CCSD(T)//ωB97X-D3(BJ) run on gaseous PClBr2, name: dibromochlorophosphine (remark: not checked against measurements) finished: first adiabatic ionization energy = 9.49 eV, vertical electron affinity (VEA) = 0.13 eV, adiabatic electron affinity EA_ad = 1.63 eV, anion vertical detachment energy = 3.64 eV